Q: What does HSE give for orthorhombic Be4S3O (Amm2)?
A: The mean interatomic distance between sulfur and its 4 nearest neighbouring atoms is 2.078 Å.

Q: What does PET-OMat-S (machine-learned potential) give for magnesium aluminate spinel (Fd-3m) (-1.5% uniaxial strain along [111])?
A: The Tr(κL)/3 at 300 K is 31.17 W m⁻¹ K⁻¹, the κL (⊥ c, 300 K) is 30.71 W m⁻¹ K⁻¹, the lattice thermal conductivity in the c direction at 300 K is 32.09 W m⁻¹ K⁻¹ and the average κL at 300 K (isotopically pure) is 31.57 W m⁻¹ K⁻¹.
As measured, unstrained MgAl2O4 (Fd-3m) has a thermal conductivity of 15 W/(m K) (ceramic). As measured, unstrained MgAl2O4 (spinel, Fd-3m) has a thermal conductivity of 15.1 W/(m K) (ceramic).